First-principles data

| Crystal | Theory | Remark | W-C distance in the transition state (breaking bond) [Å] | C-H distance in the transition state (forming bond) [Å] | Magnitude of the transition state's imaginary frequency (rigid slab) [cm-1] | Net Bader charge on the adsorbate in the transition state [e] | Zero-point correction to the forward barrier [eV] |
|---|---|---|---|---|---|---|---|
| surface reaction WO(CH₃)Cl₃(ads) + H(ads) → WOCl₃(ads) + CH₄(ads) on W(110) | rev-vdW-DF2 | the barrier may be far too high, as the path may not begin at the reactant's lowest pose | 2.32 | 1.57 | 894 | -1.77 | 0.02 |